InAl₂N₃ (P3̄m1, #164) (+1.6% [112̄0] uniaxial strain, lateral dimensions fixed) was studied in DFT (PBEsol), where its calculated band gap equals 2.31 eV.

Within HISS, PtPd (P6₃/mmc, #194) is found to have a calculated band gap of 0.00 eV.

Within r2SCAN+rVV10+SOC, PbTiF6 (Fm-3m) (on the lattice of CaTiF6) is found to have a calculated band gap of 3.01 eV.

Within DFT (r2SCAN), CsHgBiBr₃Cl₃ (P1, #1) (constrained to the RbHgBiBr₃Cl₃ lattice) is found to have a calculated band gap of 2.99 eV.

HfSi₃O₈ (C2/m, #12) was studied in hybrid DFT (HSE06), where its calculated band gap equals 5.31 eV.

Within DFT (PBEsol), stannite Cu₂HgSiTe₄ (+2% equibiaxial strain in (110)) is found to have a calculated band gap of 0.00 eV.

Within hybrid DFT (HSE06), Cu₂SiS₃ (Cmc2₁, #36) is found to have a calculated band gap of 2.50 eV. In the lab, Cu2SiS3 (phase not stated) shows a band gap of 2.56 eV.

Within DFT (PBEsol), ZnMnSn (P4/nmm, #129) (constrained to the MgMnSn lattice) is found to have a calculated band gap of 0.00 eV.

CdInSbSe (R3m, #160) was studied in HLE17, where its calculated band gap equals 0.18 eV.

Within r2SCAN+SOC, ScZr₄Cu (P4/mmm, #123) is found to have a calculated band gap of 0.00 eV.

Cd₂PtAg (P4/mmm, #123) (constrained to the Mg₂PtAg lattice) was studied in SCAN+rVV10, where its calculated band gap equals 0.00 eV.

Cs2RbTlCl4 (I4/mmm) was studied in r2SCAN0, where its calculated band gap equals 5.95 eV.

RbIn₄I₅ (I4/m, #87) ((001) in-plane biaxial strain of +2.25%, no out-of-plane cell relaxation) was studied in PBE0+SOC, where its calculated band gap equals 3.15 eV.

Within hybrid DFT (HSE06), HfV₂TaC₄ (Pmm2, #25) is found to have a calculated band gap of 0.00 eV.

CsBeCl3 (C2/m) was studied in DFT (PBEsol), where its calculated band gap equals 5.73 eV.

SrHg₂Mg₂ (I4/mmm, #139) was studied in HSE12s, where its calculated band gap equals 0.00 eV.

Within vdW-DF3-opt1, rocksalt zinc(II) oxide is found to have a calculated band gap of 0.86 eV. Measurements on ZnO (phase not stated) find a band gap of 3.37 eV (intrinsic ZnO).

Within DFT (r2SCAN), Ba₂CaSnS₄ (P2/m, #10) is found to have a calculated band gap of 1.75 eV.

Ba₃FeBi₂O₉ (P3̄m1, #164) was studied in AM05, where its calculated band gap equals 0.00 eV.

Within HISS+SOC, ordered PbS₀.₂₅Se₀.₅Te₀.₂₅ (P2/m, #10) (remark: doubtful: the gap is so narrow that the bands may be crossed or inverted) is found to have a calculated band gap of 0.13 eV.

CaZr₂SeO₈ (Cmmm, #65) was studied in hybrid DFT (HSE06), where its calculated band gap equals 2.97 eV.

Zr₆WPt (I4/mmm, #139) (under 1.5 GPa pressure) was studied in optPBE-vdW, where its calculated band gap equals 0.00 eV.

ordered InP₀.₇₅As₀.₂₅ (P3m1, #156) was studied in hybrid DFT (HSE06), where its calculated band gap equals 1.04 eV.

Within evGW@r2SCAN, KHBrI (Pm, #6) is found to have a calculated band gap of 7.15 eV.

Within HSE12s, Ga2Al3P2Sb3 (R3m) (at 1.5 GPa) is found to have a calculated band gap of 1.05 eV.

Within DFT (r2SCAN), Co2NiSn2 (R3m) is found to have a calculated band gap of 0.00 eV.

Within hybrid DFT (HSE06), pyrite-type SiN₂ (-1.2% equibiaxial strain in (001)) is found to have a calculated band gap of 6.88 eV.

ordered In₀.₆Ga₀.₄P₀.₈Sb₀.₂ (Cm, #8) was studied in hybrid DFT (HSE06), where its calculated band gap equals 1.18 eV.

Mg₇S₃Te₄ (Imm2, #44) was studied in hybrid DFT (HSE06), where its calculated band gap equals 2.57 eV.

Ge2Sn3S4Se6 (P3m1) was studied in evGW0@r2SCAN, where its calculated band gap equals 0.77 eV.

Within HSE06+D3, Sc₂CF₂ (R3̄m, #166) (+0.75% equibiaxial strain in (0001)) is found to have a calculated band gap of 1.96 eV.

Within hybrid DFT (HSE06), TiMo₄AlC₂ (P6̄m2, #187) is found to have a calculated band gap of 0.00 eV.